{"formula": "SnLa4S3", "sg": "I4/mmm", "xc": "DFT-r2SCAN", "density ρ [g cm⁻³]": 5.651, "mean NN distance [Å]": 3.001, "cell length a [Å]": 6.103, "length of lattice vector c [Å]": 12.16, "average distance from S to its 6 nearest neighbors [Å]": 3.036}
{"formula": "MoGeC2", "sg": "P3m1", "xc": "DFT-r2SCAN", "density ρ [g cm⁻³]": 6.472, "mean NN distance [Å]": 1.970, "cell length a [Å]": 3.204, "length of lattice vector c [Å]": 11.12, "Ge-site bond length averaged over the 4 nearest neighbours [Å]": 1.974}
{"formula": "ZnMg4S2Te3", "sg": "R3m", "xc": "DFT-r2SCAN", "density ρ [g cm⁻³]": 3.608, "mean NN distance [Å]": 2.571, "cell length a [Å]": 4.288, "length of lattice vector c [Å]": 52.84, "Mg-site bond length averaged over the 4 nearest neighbours [Å]": 2.636}
{"formula": "calcite-type scandium borate", "sg": "R-3c", "xc": "DFT-r2SCAN", "density ρ [g cm⁻³]": 3.418, "mean NN distance [Å]": 1.530, "cell length a [Å]": 4.775, "length of lattice vector c [Å]": 15.32, "average distance from Sc to its 6 nearest neighbors [Å]": 2.132, "measured": "density 3.47 g/cm³ (calcite, X-ray), a = 4.75, c = 15.27 Å (calcite type)"}
{"formula": "FrPtH2", "sg": "Cmcm", "xc": "DFT-r2SCAN", "density ρ [g cm⁻³]": 7.495, "mean NN distance [Å]": 2.088, "cell length a [Å]": 5.896, "cell parameter along the b axis [Å]": 11.76, "length of lattice vector c [Å]": 5.369, "average distance from Pt to its 4 nearest neighbors [Å]": 1.773}
{"formula": "GaAl3Hg2Se4", "sg": "Cm", "xc": "DFT-PBEsol", "density ρ [g cm⁻³]": 5.401, "cell length a [Å]": 22.33, "cell parameter along the b axis [Å]": 3.720, "length of lattice vector c [Å]": 6.453, "conventional unit cell angle β [°]": 95.53, "average distance from Ga to its 4 nearest neighbors [Å]": 2.478}
{"formula": "SnInAuCu3", "sg": "P3m1", "xc": "DFT-r2SCAN", "density ρ [g cm⁻³]": 10.68, "mean NN distance [Å]": 2.702, "cell length a [Å]": 4.497, "length of lattice vector c [Å]": 5.514, "mean distance between the Cu site and its first-shell neighbors [Å]": 2.885}
{"formula": "HfGeS2", "sg": "R-3m", "xc": "DFT-r2SCAN", "density ρ [g cm⁻³]": 5.890, "mean NN distance [Å]": 2.567, "cell length a [Å]": 3.493, "length of lattice vector c [Å]": 25.23, "Ge-site bond length averaged over the 2 nearest neighbours [Å]": 2.677}
{"formula": "C15 V2Ta", "sg": "Fd-3m", "case": "-3% uniaxial strain along [110]", "xc": "DFT-r2SCAN", "density ρ [g cm⁻³]": 10.54, "mean NN distance [Å]": 2.614, "shortest V–neighbor distance in the first coordination shell [Å]": 2.435, "maximum first-shell V–neighbour separation r_max [Å]": 2.547, "average strain perpendicular to the loading direction [%]": 1.307}
{"formula": "TaNb2Au3", "sg": "P4/mmm", "xc": "DFT-PBEsol", "density ρ [g cm⁻³]": 15.62, "mean NN distance [Å]": 2.857, "cell length a [Å]": 2.857, "length of lattice vector c [Å]": 12.47, "Au-site bond length averaged over the 12 nearest neighbours [Å]": 2.885}
{"formula": "In2ZnMg2Se6", "sg": "P1", "xc": "DFT-PBEsol", "density ρ [g cm⁻³]": 4.632, "mean NN distance [Å]": 2.505, "cell length a [Å]": 7.119, "cell parameter along the b axis [Å]": 7.126, "length of lattice vector c [Å]": 7.808, "average distance from Zn to its 4 nearest neighbors [Å]": 2.458}
{"formula": "Sn4F4I3Br", "sg": "Cm", "xc": "r2SCAN+rVV10", "density ρ [g cm⁻³]": 5.429, "mean NN distance [Å]": 2.437, "cell length a [Å]": 8.755, "cell parameter along the b axis [Å]": 8.373, "length of lattice vector c [Å]": 9.504, "conventional unit cell angle β [°]": 117.4}
{"formula": "Bi2CdSr2", "sg": "Cmc21", "xc": "DFT-r2SCAN", "density ρ [g cm⁻³]": 6.555, "mean NN distance [Å]": 3.137, "cell length a [Å]": 4.879, "cell parameter along the b axis [Å]": 18.26, "length of lattice vector c [Å]": 8.024, "Cd-site bond length averaged over the 4 nearest neighbours [Å]": 3.021}
{"formula": "Au2NiSc3", "sg": "P4/mmm", "xc": "DFT-r2SCAN", "density ρ [g cm⁻³]": 8.964, "mean NN distance [Å]": 2.845, "cell length a [Å]": 3.312, "length of lattice vector c [Å]": 9.922, "Au-site bond length averaged over the 14 nearest neighbours [Å]": 3.089}
{"formula": "In5Al3P4Sb4", "sg": "R3m", "xc": "DFT-r2SCAN", "density ρ [g cm⁻³]": 4.668, "mean NN distance [Å]": 2.559, "cell length a [Å]": 4.298, "length of lattice vector c [Å]": 84.46, "P-site bond length averaged over the 4 nearest neighbours [Å]": 2.562}
{"formula": "TiHfIr2", "sg": "P4/mmm", "xc": "DFT-PBEsol", "density ρ [g cm⁻³]": 16.13, "mean NN distance [Å]": 2.695, "cell length a [Å]": 2.987, "length of lattice vector c [Å]": 7.046, "Ti-site bond length averaged over the 14 nearest neighbours [Å]": 2.864}
{"formula": "LiPd2Pt", "sg": "P4/mmm", "xc": "DFT-r2SCAN", "density ρ [g cm⁻³]": 12.10, "mean NN distance [Å]": 2.712, "cell length a [Å]": 3.872, "length of lattice vector c [Å]": 3.797, "Li-site bond length averaged over the 12 nearest neighbours [Å]": 2.720}
{"formula": "In2Ge", "sg": "C2/m", "xc": "DFT-PBEsol", "density ρ [g cm⁻³]": 7.119, "mean NN distance [Å]": 2.902, "cell length a [Å]": 11.39, "cell parameter along the b axis [Å]": 3.725, "length of lattice vector c [Å]": 7.224, "conventional unit cell angle β [°]": 113.1}
{"formula": "Mn2Co", "sg": "P-3m1", "xc": "DFT-PBEsol", "remark": "doubtful", "density ρ [g cm⁻³]": 8.396, "mean NN distance [Å]": 2.432, "cell length a [Å]": 3.978, "length of lattice vector c [Å]": 4.873, "Mn-site bond length averaged over the 8 nearest neighbours [Å]": 2.437}
{"formula": "CdCN2 (cadmium cyanamide)", "sg": "I-42d", "xc": "DFT-r2SCAN", "density ρ [g cm⁻³]": 3.787, "mean NN distance [Å]": 1.467, "cell length a [Å]": 9.693, "length of lattice vector c [Å]": 5.691, "Cd-site bond length averaged over the 4 nearest neighbours [Å]": 2.216}
{"formula": "ZnZrY2", "sg": "P4mm", "xc": "DFT-r2SCAN", "density ρ [g cm⁻³]": 5.436, "mean NN distance [Å]": 3.050, "cell length a [Å]": 3.466, "length of lattice vector c [Å]": 8.505, "mean distance between the Y site and its first-shell neighbors [Å]": 3.473}
{"formula": "BAl2InN3P", "sg": "Amm2", "xc": "DFT-r2SCAN", "density ρ [g cm⁻³]": 4.270, "mean NN distance [Å]": 1.812, "cell length a [Å]": 3.250, "cell parameter along the b axis [Å]": 6.614, "length of lattice vector c [Å]": 9.139, "average distance from Al to its 3 nearest neighbors [Å]": 1.894}
{"formula": "InAuTi", "sg": "F-43m", "case": "+3% biaxial strain in the (001) plane", "xc": "DFT-r2SCAN", "density ρ [g cm⁻³]": 9.325, "mean NN distance [Å]": 2.752, "shortest Ti–neighbor distance in the first coordination shell [Å]": 2.752, "maximum first-shell Ti–neighbour separation r_max [Å]": 2.752, "out-of-plane strain ε_⊥ for the (001) orientation [%]": -3.179}
{"formula": "GaV2C", "sg": "R-3m", "xc": "DFT-r2SCAN", "density ρ [g cm⁻³]": 6.398, "mean NN distance [Å]": 2.185, "cell length a [Å]": 2.921, "length of lattice vector c [Å]": 19.35, "shortest Ga nearest-neighbor distance [Å]": 2.724, "measured": "GaV2C (P63/mmc): density 6.39 g/cm³ (theoretical density from lattice parameters)"}
{"formula": "Ag7Ir", "sg": "Fm-3m", "case": "+1.5% biaxial strain in the (001) plane", "xc": "DFT-r2SCAN", "density ρ [g cm⁻³]": 11.67, "mean NN distance [Å]": 2.861, "shortest Ir–neighbor distance in the first coordination shell [Å]": 2.861, "maximum first-shell Ir–neighbour separation r_max [Å]": 2.914, "out-of-plane strain ε_⊥ for the (001) orientation [%]": -2.220}
{"formula": "Ta4Hf4Se3S", "sg": "I4mm", "xc": "r2SCAN+D3(BJ)", "density ρ [g cm⁻³]": 12.27, "mean NN distance [Å]": 2.693, "cell length a [Å]": 4.906, "mean distance between the Hf site and its first-shell neighbors [Å]": 2.963}
{"formula": "Rb2GeF2Cl4", "sg": "I4/mmm", "xc": "DFT-r2SCAN", "density ρ [g cm⁻³]": 3.077, "mean NN distance [Å]": 2.384, "cell length a [Å]": 6.945, "length of lattice vector c [Å]": 9.473, "Rb-site bond length averaged over the 12 nearest neighbours [Å]": 3.450}
{"formula": "KBiTi2O6", "sg": "P4mm", "xc": "DFT-r2SCAN", "density ρ [g cm⁻³]": 5.736, "mean NN distance [Å]": 1.987, "cell length a [Å]": 5.484, "K-site bond length averaged over the 8 nearest neighbours [Å]": 2.750, "measured": "K0.5Bi0.5TiO3 (alloy, tetragonal, P4mm): density 5.77 g/cm³ (ceramic, 298 K, X-ray density, powder XRD Rietveld)"}
{"formula": "CoLa6O12", "sg": "R-3", "xc": "DFT-r2SCAN", "density ρ [g cm⁻³]": 6.059, "mean NN distance [Å]": 2.162, "cell length a [Å]": 10.22, "length of lattice vector c [Å]": 9.861, "La-site bond length averaged over the 7 nearest neighbours [Å]": 2.490}
{"formula": "SnAgBaNaTe2S2", "sg": "C2", "xc": "DFT-r2SCAN", "density ρ [g cm⁻³]": 4.870, "mean NN distance [Å]": 2.685, "cell length a [Å]": 10.04, "cell parameter along the b axis [Å]": 8.504, "length of lattice vector c [Å]": 7.418, "conventional unit cell angle β [°]": 130.5}
{"formula": "Pt2FeCo", "sg": "I-4m2", "xc": "DFT-r2SCAN", "remark": "not the ground state", "density ρ [g cm⁻³]": 15.26, "mean NN distance [Å]": 2.623, "cell length a [Å]": 3.710, "length of lattice vector c [Å]": 7.983, "Co-site bond length averaged over the 12 nearest neighbours [Å]": 2.691}
{"formula": "Rb2PdAs2", "sg": "Cmcm", "xc": "DFT-r2SCAN", "density ρ [g cm⁻³]": 4.584, "mean NN distance [Å]": 2.860, "cell length a [Å]": 6.777, "cell parameter along the b axis [Å]": 14.77, "length of lattice vector c [Å]": 6.185, "average distance from As to its 3 nearest neighbors [Å]": 2.477}